First-principles data

GeClF [Pnma, #62] was studied in r2SCAN+rVV10, where its lowest Γ-point phonon frequency excluding acoustic modes (imaginary reported as negative) equals -163.9 1/cm.
Within PBEsol+SOC, NaHS [C2] is found to have a calculated lowest direct band-gap energy E_dir of 3.114 eV.
Within DFT (PBEsol), MgZnZr2Bi2 [Imma, #74] is found to have an enthalpy of formation of -0.3 eV/atom.
Sc2InYN4 [P2/m, #10] was studied in PET-OMat-S (machine-learned potential) (remark: without LO-TO splitting), where its highest-frequency Γ mode without LO–TO splitting equals 593 1/cm.
TiCrC2 [R3m, #160] was studied in SevenNet-0 (machine-learned potential), where its lowest Γ-point phonon frequency excluding acoustic modes (imaginary reported as negative) equals 115.4 1/cm.
Within HSE06 hybrid DFT, TiAu2Cu [P4/mmm, #123] is found to have an electronic density of states near the Fermi level (within about 0.2 eV) of 0.349 states/eV per atom, a spin polarisation near the Fermi level of 20.70 % and a maximum local spin moment of 0.893 μB.
Within r2SCAN meta-GGA, BaCrNiAs2 [I-4m2, #119] (at 4 GPa) (remark: doubtful) is found to have a volume per atom of 20 Å3/atom.
cuprous hexafluorophosphate [Fm-3m, #225] was studied in optB88-vdW, where its calculated energy gap equals 0.8 eV.
Al7P2N3Sb2 [R3m, #160] was studied in DFT (PBEsol), where its enthalpy of formation equals -0.5 eV/atom.
Sn2S [P63/mmc, #194] was studied in r2SCAN meta-GGA, where its lowest Γ-point phonon frequency excluding acoustic modes (imaginary reported as negative) equals -60.53 1/cm.
Within OFR2, YScAg [I4mm, #107] is found to have an electronic density of states near the Fermi level (within about 0.2 eV) of 1.708 states/eV per atom and a Fermi-surface average of v_F of 1.947 10⁵ m/s.
Within HSE06 hybrid DFT, HfZrGa [P63/mmc, #194] is found to have a second-order elastic constant C33 of 200.1 GPa, a second-order elastic constant C44 of 70.85 GPa, a ν (Hill average) of 0.284, a polycrystalline P-wave velocity of 4.523 km/s, a polycrystalline transverse sound velocity of 2.485 km/s and a Debye temperature derived from elastic moduli of 305.5 K.